Computed values

formula & space group & system & theory & remark & result \\
\hline
Ti2AlN & P63/mmc & F trapped at a vacancy of Al, F next to 3 Ti, including the vacancy's formation, F taken from HF with release of H2, removed Al referred to the pure element & DFT-r2SCAN & not checked against measurements & energy of solution ΔE_sol (ZPE not included) 1.42 eV; dissolution energy including zero-point vibrational energy 1.37 eV \\
zinc-blende ZnS & F-43m & interstitial C & DD-RSH-CAM & a lower state may be missing; this method missed its lab check & lowest stable charge state -2 e \\
a-InGaZnO (In:Ga:Zn = 3:2:1) & - & O atom (bonded to 2 In, 1 Ga and 1 Zn at 1.81 to 2.47 Å), quenched sample no. 5, free of defects & r2SCAN with semicore states & such values missed their lab check; a learned potential made the glass & ¹⁷O quadrupolar coupling constant C_Q 3.29 MHz \\
a-Al₂O₃ surface, OH coverage 7.2 nm⁻² & - & etch step *Al + *OH + HBr(g) → *Al-Br + H2O(g) (HBr turning OH into H2O), cell area 1.11 nm² & rev-vdW-DF2//r2SCAN+rVV10 & not checked against measurements; a higher saddle may lie on the way; a lower path may exist; one patch of a glass that a learned potential made; other bonds change too; the saddle covers only a later part of the step; the surface is metastable, as it has a lower form & intrinsic barrier from the adsorbed state 0.04 eV \\
hafnium oxide & Pca2₁ & substitutional Si impurity at the Hf site complexed with a substitutional Zr impurity at the Hf site, charge -1, C1 symmetry, local vibrational mode: the only one, mainly a stretch of O-Si & HSE06 at r2SCAN's lattice & its lab check passed, but had no case like this; may lie within the host's longitudinal optical band & mode frequency (harmonic) 840 cm-1 \\
indium phosphide & - & substitutional Cd impurity at the In site complexed with a H interstitial defect, charge 0, C3v symmetry, local vibrational mode: the highest of 3 found about its light atoms, mainly a stretch of P-H & DFT-r2SCAN & - & kinetic energy distribution (KED) fraction for the H atom in the defect 0.97; kinetic energy fraction of the mode localized on a P neighbor at 1.41 Å from the defect H 0.03; angular deviation from ⟨111⟩ of the motion of the hydrogen atom in the defect 0 degrees \\
decomposition of adsorbed SiOC(CH₃)(CHC(CH₃)(O)) to adsorbed acetylacetonate and adsorbed atomic silicon on the (100) surface of iridium & - & acac: acetylacetonate & optB88-vdW//rev-vdW-DF2 & not checked against measurements & reaction energy with each species adsorbed separately -0.26 eV \\
Si(001)-(2×1):H surface, apart from the reacting sites & - & reaction Si3H8(g) → Si3H7* + H* (dissociative adsorption) at neighbouring atoms of two dimers in one row (bare Si and bare Si), surface supercell of 2.36 nm² & transition-state theory on HSE06-D3(BJ)//r2SCAN+rVV10 & r2SCAN+rVV10 missed its lab check on barriers & decadic logarithm of the rate per available site in 1/s, from the gas phase over the barrier, at 1 Torr and 600 °C 3.9; decadic logarithm of the rate per available site in 1/s, from the gas phase over the barrier, at 1 Torr and 800 °C 3.3; decadic logarithm of the rate per available site in 1/s, from the gas phase over the barrier, at 1 Torr and 1000 °C 2.9; log10 of the rate constant in s⁻¹ from the adsorbed state at 400 °C 11.1; log10 of the rate constant in s⁻¹ from the adsorbed state at 600 °C 11.4; log10 of the rate constant in s⁻¹ from the adsorbed state at 800 °C 11.6 \\
Ga₂O₃ in the amorphous phase & - & O atom (neighbours Ga at 1.86 Å (which has 4 O), Ga at 1.88 Å (3 O), Ga at 1.95 Å (5 O); 2.89 Å from the defect) at an O vacancy holding one H (charge 0; as H on metal; the missing O was bonded to 3 Ga; nearest metals Ga at 1.7 Å, Ga at 2.5 Å, Ga at 2.7 Å, Ga at 3.2 Å and Ga at 3.7 Å) & HSE06 on r2SCAN geometries & a learned potential made the glass; this form is never the stable one in HSE06 & Ns↑ − Ns↓ in the atom's PAW sphere 0.009 electrons; l = 1 projected spin population in the atom's PAW augmentation sphere 0.045 electrons \\
an antiparallel bilayer of Sb2Te3 sliding from AbCaB CbAcB to AbCaB AcBaC stacking & - & sites lettered from the bottom, anions in capitals & optB86b-vdW & not checked against measurements & lattice parameter fixed to that of the isolated monolayer 4.267 Å; change in the electrostatic potential step (top vacuum minus bottom vacuum) -112.1 mV; switchable 2D polarization (half the absolute change in out-of-plane dipole moment per unit area) 0.496 pC/m; 2D elastic stiffness c11 (single layer) 60.8 N/m; 2D elastic stiffness c12 (single layer) 15.9 N/m \\
c-indium oxide & - & F interstitial defect, overall spin moment 2 μB when the defect charge is +1, 1 μB when it is 0 & HSE06 + one-dimensional multiphonon theory & the same atoms are lower as another defect; from an extrapolated curve; other routes probably dominate; such values missed their lab check badly, and real capture can be far faster & electron capture cross section by direct multiphonon emission at 300 K for the defect in charge state +1 1.2e-19 cm²; electron capture cross section by direct multiphonon emission at 150 K for the defect in charge state +1 4.7e-21 cm²; electron capture cross section by direct multiphonon emission at 450 K for the defect in charge state +1 1.1e-18 cm²; electron trapping coefficient at 300 K via direct multiphonon emission, trap charge state +1 prior to capture 3.1e-12 cm³/s; apparent activation energy for thermally activated electron capture, from σn(T) near 300 K, capture at charge +1 0.14 eV \\
the first transition state in the aqueous cleavage of the B-N bond of B(NH2)2-NHB(NH2)2 (a cluster model of boron nitride) by F⁻ & - & 3 further explicit waters, etchant at 1 mol/L, associative path; at this point: B-F forms & ωB97M-V/SMD//B3LYP-D4 & - & WBI of the B–N bond to the leaving group 0.95; IAO partial charge of the central B 0.76 e; intrinsic atomic orbital (IAO) charge of the departing nitrogen -0.84 e; Wiberg bond index of the forming B–F bond 0.28 \\
TiAlN2 & I41/amd & In migration by the interstitial mechanism, an ordered alloy & PBEsol on r2SCAN geometries & not checked against measurements & migration energy for three-dimensional diffusion 2.87 eV; solution energy at the highest saddle point, relative to bulk In 15.33 eV \\
amorphous oxide of Ga and Zn in the atomic ratio 5:1 & - & Ga atom (bonded to 4 O; 3.36 Å from the defect) at interstitial H (charge -1; as a hydroxyl; nearest metals Ga at 2.2 Å, Zn at 2.5 Å, Ga at 2.5 Å, Ga at 2.7 Å and Ga at 3.1 Å) & HSE06 on r2SCAN geometries & such values missed their lab check; a learned potential made the glass; metals trap two of the electrons; includes a lasting rearrangement of the glass & ⁷¹Ga quadrupole coupling constant (C_Q) 8.9 MHz \\
S₃SeZn₄ & P4̄3m & Ti interstitial defect, chemically ordered alloy & DFT-r2SCAN & the spin is unsure; a lower state may be missing & number of singly occupied orbitals in the +4 charge state 0.0; number of singly occupied orbitals in the +3 charge state 1; number of singly occupied orbitals in the +2 charge state 2; number of singly occupied orbitals in the +1 charge state 3; m_loc(Ti), q = +3, PAW-sphere projection 0.89 μ_B; m_loc(Ti), q = +2, PAW-sphere projection 1.53 μ_B \\
gaseous Ta(SH) & - & name: (sulfanyl)tantalum & binary-encounter-Bethe (BEB) theory on G0W0 levels//ωB97X-D3(BJ) & not checked against measurements; a ground state's spin is unsure & total electron ionization (EI) cross-section maximum 11.8 Å²; position of the maximum in the electron ionisation cross-section 52 eV \\
N dangling bond with three Ga back bonds close to the interface of Si₃N₄ on (11̄00) GaN & - & z = 0.8 Å into GaN, with z = 0 at interface 1 & TASK & one site in one model; the carrier is trapped on other atoms nearby; the same calculation in HSE06 failed its lab check on Si and SiC & effective correlation energy U (negative for negative-U behavior), charge state 0 0.80 eV \\
elementary step CH₃OH* → CH₃* + OH* over Rh(111) in the presence of 3.0 preadsorbed CH₂CHCH₂ species per nm² & - & A = 1.01 nm² & harmonic transition-state theory on RPBE//rev-vdW-DF2 & a lower path, on which other bonds change too, may exist; the reactant is unbound in this method, so this means little & base-10 logarithm of the forward reaction rate constant in s⁻¹ at 200 °C -12.7; base-10 logarithm of the forward reaction rate constant in s⁻¹ at 300 °C -8.5; base-10 logarithm of the forward reaction rate constant in s⁻¹ at 400 °C -5.5 \\
argutite (germanium dioxide) & - & substitutional Sc impurity at the Ge site, overall spin moment 1 μB when the defect charge is 0, 0 μB when it is -1 & DD-r2SCAN & - & mass-weighted structural difference ΔQ = (Σ mi ΔR_i²)^½ between charge states 0 and -1 2.27 amu^½ Å; maximum displacement of any atom between the q = 0 and q = -1 geometries 0.16 Å \\
4H-silicon carbide & - & substitutional Al impurity at the Si site complexed with a F interstitial defect, Si(h) site, total magnetization 1 μ_B (q = -1) and 0 μ_B (q = -2) & HISS & one charge is never the lowest (negative U); the pair isn't bound at some charges; such values missed their lab check & structural relaxation energy of the q = -1 state from the atomic positions of the q = -2 state 0.85 eV; dimensionless Huang–Rhys coupling constant S for the defect relaxing in charge state -1 from its charge -2 geometry 22; effective vibrational quantum ħΩ at charge -1 along the generalized coordinate Q between charge states -1 and -2 37 meV; structural relaxation energy of the q = -2 state from the atomic positions of the q = -1 state 1.33 eV; dimensionless Huang–Rhys coupling constant S for the defect relaxing in charge state -2 from its charge -1 geometry 22; effective vibrational quantum ħΩ at charge -2 along the generalized coordinate Q between charge states -1 and -2 59 meV \\
La₂O₃ (0001) (hexagonal, hydroxylated, 10.0 OH/nm²) & - & reaction O-H* + Ti(NMe2)4 → O-Ti(NMe2)3* + HNMe2 (first ligand exchange), surface supercell of 1.20 nm² & HSE06-D3(BJ)//r2SCAN+rVV10 & not checked against measurements & adsorption energy before reaction (negative if bound) -1.54 eV; E_rxn (separated products vs. separated reactants) -1.92 eV; energy of reaction from isolated reactants to isolated products, at the best site identified -2.17 eV; energy of reaction from isolated reactants to adsorbed products, before any product desorbs -2.09 eV; E_des (product) 0.18 eV \\
Si–N bond scission by aqueous HF/H₃PO₄ in the SiN_x model cluster Si(NHSiH₃)(OH)₂-NHSiH₃ & - & 3 more waters included explicitly, 1 mol dm⁻³ etchant with its components already associated, proceeds associatively, not by the lowest path found & ωB97M-V/C-PCM//B3LYP-D4 & this method missed its lab check; ωB97M-V's Si-N barriers are far below those from measured etch rates & activation free energy at 25 °C (largest rise from the reactants or any earlier minimum) 44.9 kJ/mol \\
initially bare Ru(10-10), after adsorbing 2.2 N per nm² & - & reaction N(g) → N(surface), 0.92 nm² cell & r2SCAN+rVV10 & this method missed its lab check; r2SCAN+rVV10's magnetism here may be an artefact & mean differential reaction energy over the range from zero to this coverage -5.59 eV \\
a free-standing (101) film of 8 cation layers cut from polar orthorhombic (Pca21) Hf0.5Zr0.5O2 & - & polar axis c, Hf and Zr in alternate planes, with 1 × (O replaced by N on the positive face and H⁺ added on the negative face) per 37 Å² cell & HSE06 on r2SCAN+rVV10 geometries & not checked against measurements; sensitive to the arrangement of H & vacuum level step across the film (positive-polarization side minus negative-polarization side) 0.86 eV \\
unsupported (001) nanosheet of 2 cation layers taken from the Pbcn polymorph of SnO₂ (isostructural with α-PbO₂) & - & Miller indices referred to a 4.7 × 5.7 × 5.2 Å cell, clean surface & r2SCAN+rVV10 & not checked against measurements; the film left that phase as it relaxed, and what it became depends on the search & mean d(M–O_2c) at the surface 1.97 Å; Bader partial charge averaged over surface oxygen atoms bridging 2 cations -1.19 e; mean d(M–O_3c) at the surface 2.11 Å; Bader partial charge averaged over surface oxygen atoms bridging 3 cations -1.28 e \\
adsorbate-free Mo(110) & - & band of the antisymmetric C-H stretch of CH3 bonded to Mo and Si (2 modes per cell) at the reacting site after the step SiMe3(NMe2) → SiMe3* + NMe2*, simulation cell of 1.1 nm² & rev-vdW-DF2 & such values missed their lab check in r2SCAN+rVV10; the product may have lower forms & mean harmonic wavenumber weighted by IR intensity 3008 cm-1 \\
amorphous oxide of Ga and Zn in the atomic ratio 1:1 & - & O atom (neighbours Ga at 1.87 Å (which has 4 O), Zn at 1.97 Å (4 O), Zn at 2.05 Å (4 O), Zn at 2.07 Å (4 O)), no defects, quench #7, broadening = 1 eV, energy calibrated to expt. ZnO peak & r2SCAN with a full core hole & such values missed their lab check; a learned potential made the glass & E_onset (O K-edge, σ = 0.25 Mb) 532.83 eV; centre of gravity of the oxygen K-edge X-ray absorption spectrum over 528–548 eV 538.47 eV; position of the only O K-edge absorption peak 536.7 eV \\
alpha-quartz SiO2 & P3221 & F on O's site next to Hf on Si's site, in its lowest form at each charge & DFT-r2SCAN & not checked against measurements & relaxation volume ΔV_rel of the -1 charge state, Fermi energy at the valence band edge 30.1 Å3; relaxation volume for q = -1, EF at the CBM 15.1 Å3; dE_f/dε_∥ ((001) biaxial strain, tension positive, charge state -1, EF = E_VBM) -138 meV/%; rate of change of the formation energy with uniaxial-stress tensile strain along [100], q = -1, Fermi energy at the valence band edge, lowest value over orientations -110 meV/%; maximum strain derivative of the defect formation energy over orientations, uniaxial tension along [100], charge state -1, Fermi level at the VBM -1 meV/% \\
SiCl₃ on Mo₃Si(110) with Si termination and an O precoverage of 8.9 per nm² & - & A = 1.35 nm² & rev-vdW-DF2 & the layer has a lower arrangement that the search missed & q_ads (Bader) -0.09 e; adsorption-induced work function change 0.16 eV; highest harmonic wavenumber of the adsorbate 551 cm-1 \\
reaction SiH₂I₂* → SiHI₂* + H* on Ru/Si-terminated CsCl-type RuSi(110) precovered with 7.2 Cl per nm² & - & A = 0.97 nm² & harmonic transition-state theory on r2SCAN+rVV10//rev-vdW-DF2 & the same calculation in rev-vdW-DF2 missed its lab check on clean surfaces' barriers; the layer rearranges into a higher form than its reference, and a lower one may exist; an adsorbed state may be short-lived; the surface itself rearranges & base-10 logarithm of the forward reaction rate constant in s⁻¹ at 200 °C 2.7; base-10 logarithm of the forward reaction rate constant in s⁻¹ at 300 °C 4.4; base-10 logarithm of the forward reaction rate constant in s⁻¹ at 400 °C 5.7 \\
amorphous oxide of In and Zn in the atomic ratio 1:2 & - & O atom (bonded to 3 In; 3.32 Å from the defect) at an O vacancy (charge 0; the missing O was bonded to 2 In and 2 Zn; nearest metals In at 1.8 Å, Zn at 1.8 Å, Zn at 2.5 Å, In at 2.7 Å and Zn at 3.1 Å) & LAK on r2SCAN geometries & such values missed their lab check; a learned potential made the glass; the sign means little, as η is near 1 & ¹⁷O quadrupolar coupling constant C_Q 3.49 MHz \\
zinc-blende ZnSe & F-43m & Li on Zn's site next to a vacancy of Se, charge -1, C3v symmetry & HSE06 at r2SCAN's lattice & the structure may be metastable in r2SCAN & average Li–Se bond length (3 bonds of the defect Li, 64-site supercell, single k-point) 2.449 Å \\